Calculated properties

[Pt(C$_{3}$H$_{4}$N$_{2}$)(OH)(H$_{2}$O)$_{2}$]⁺ in aqueous solution, square planar, singlet, ligand bound by 1 ring N, protonated at ring N; ligand, in any protonation state: pyrazole / ωB97M-V/SMD//B3LYP-D4 with no outer waters / Wiberg bond order from Pt to the ligand's ring N 0.51 / Wiberg bond order from Pt to hydroxide 0.56 / lowest Wiberg bond order from Pt to water 0.28 / highest Wiberg bond order from Pt to water 0.29